Calculated properties

[hybrid DFT (HSE06)] NbTaCo3Ag (R3m): calculated E_gap = 0.00 eV
[PBE0] NaInSe2 (R-3m): calculated E_gap = 2.58 eV